[r2SCAN+rVV10] amorphous 42.1In2O3·16.7Ga2O3·25.4ZnO·15.9SnO2 (remark: a learned potential made the glass): dielectric constant (electronic part) = 4.30, zero-frequency dielectric constant = 15.4